Compound; Case; Method; Rh-C distance (bond that the reaction breaks) [Å]; Rh-C Mayer bond order (bond that the reaction breaks); H-Si distance (bond that the reaction breaks) [Å]; H-Si Mayer bond order (bond that the reaction breaks); Rh-Si distance (bond that the reaction forms) [Å]; Rh-Si Mayer bond order (bond that the reaction forms)
an intermediate of the gas-phase silylation Rh(CH2CHCH2)(CO)2 + SiH4 → Rh(SiH3)(CO)2 + CH3CHCH2; singlet, whose only reacting bonds are the old Rh-C and the new Rh-Si; ωB97X-D3(BJ); 2.15; 1.52; 2.33; 0.12; 2.34; 0.83